DFT results

[GGA-PBEsol] Y3Sc2AlN6 [C2/m], (010) surface, 9.8 Å film: surface energy γ = 2.28 J m⁻²
[HSE] GeSiCSn(100) surface [Pmm2, #25], 9.0 Å film (remark: doubtful: it includes the strain energy of another functional's geometry): surface energy γ = 0.90 J m⁻²
[PET-OMat-S (machine-learned potential)] MgAu8Ga2 [C2/m], (100) surface, 14.2 Å film: surface energy γ = 0.58 J m⁻²
[BEEF-vdW] UAuSn(11-20) surface [P6_3/mmc, #194], 10.0 Å film (remark: doubtful: it includes the strain energy of another functional's geometry): surface energy γ = 0.83 J m⁻²
[r2SCAN+SOC] YSbS3(010) surface [P2_1/m, #11], 8.1 Å film (remark: doubtful: it includes the strain energy of another functional's geometry): surface energy γ = 0.49 J m⁻²
[DFT-LDA] sodium cyanamide (Na2CN2) [C2/m, #12], (100) surface, 14.2 Å film (remark: doubtful: it includes the strain energy of another functional's geometry): surface energy γ = 0.73 J m⁻²
[GGA-PBEsol] Ta2WGe6(001) surface [C222, #21], 13.4 Å film: surface energy γ = 1.78 J m⁻²
[HSE] YSc5S6(010) surface [C2/m, #12], 11.0 Å film (remark: doubtful: it includes the strain energy of another functional's geometry): surface energy γ = 0.97 J m⁻²
[r²SCAN] Fe2PtNi(10-10) surface [R-3m, #166], 6.0 Å film (remark: doubtful: it includes the strain energy of another functional's geometry): surface energy γ = 1.97 J m⁻²
[BEEF-vdW] FeCo4Ni7 [P-1], (001) surface, 12.0 Å film (remark: doubtful: it includes the strain energy of another functional's geometry): surface energy γ = 2.08 J m⁻²
[r2SCAN+SOC] CsBiN [C2/m], (110) surface, 9.2 Å film: surface energy γ = 0.19 J m⁻²
[MACE-MPA-0 (machine-learned potential)] Ca6Pd2Ge(10-10) surface [P-62m, #189], 20.1 Å film: surface energy γ = 0.44 J m⁻²
[HSE] CaIr2In7(100) surface [I4/mmm, #139], 6.8 Å film (remark: doubtful: it includes the strain energy of another functional's geometry): surface energy γ = 0.89 J m⁻²
[PET-OMat-S (machine-learned potential)] Y6BiSe5 [C2/m], (010) surface, 12.3 Å film: surface energy γ = 0.72 J m⁻²
[HSE] Ir2O2F3 [C2/c], (110) surface, 8.7 Å film (remark: doubtful: it includes the strain energy of another functional's geometry): surface energy γ = 1.68 J m⁻²
[MS1] Ca4ZnO5(110) surface [I4, #79], 10.4 Å film (remark: doubtful: it includes the strain energy of another functional's geometry): surface energy γ = 1.23 J m⁻²